First-principles data

At the PET-OMat-S (machine-learned potential) level, Fe2Mn in Fmmm shows a lowest Γ-point phonon frequency excluding acoustic modes (imaginary reported as negative) of 122.6 1/cm.
According to PBE, GdPdRuSi2 in I-4m2 has a lowest Γ-point phonon frequency excluding acoustic modes (imaginary reported as negative) of 107.9 1/cm.